Crystal  Space group  Method  Result  expt.
Mo2LuLiO8  I-4  HSE06  computed band gap 4.44 eV  Mo2LuLiO8 (scheelite-type, I41/a): band gap 3.58 eV
NaRbTe  P4/nmm  HSE06, on r2SCAN+rVV10's cells  slope of the HSE06 band gap with pressure 171 meV per GPa; HSE06 gap's slope with the logarithm of the volume -3.17 eV  -
Li3Co2P3O11  P1  r2SCAN+U  energy of formation -2.31 eV per atom  -
TlReO4  I41/amd  r2SCAN, harmonic  lowest optical phonon at Γ (negative if imaginary) by r2SCAN -28 cm⁻¹; highest phonon at Γ without the LO shift by r2SCAN 996 cm⁻¹; lowest phonon among the waves that double the cell (negative if imaginary) by r2SCAN -4 cm⁻¹; most imaginary phonon (negative, or 0 if there is none) by r2SCAN -28 cm⁻¹; top of the phonon spectrum by r2SCAN 997 cm⁻¹  -
gadolinium monotelluride  Pm-3m  PBE  energy of formation -1.29 eV per atom  -
Zn2InCrTe4  P-3m1  r2SCAN+rVV10  energy of formation -0.40 eV per atom  -
potassium tetrachloroplatinate(II)  P4/mmm  r2SCAN+rVV10  density 3.52 g/cm³; cohesive energy 3.50 eV/atom  density 3.305 g/cm³
Ag3SbS4  P3121  r2SCAN  density 5.13 g/cm³; energy above competing phases 43 meV/atom; cohesive energy 3.02 eV/atom  -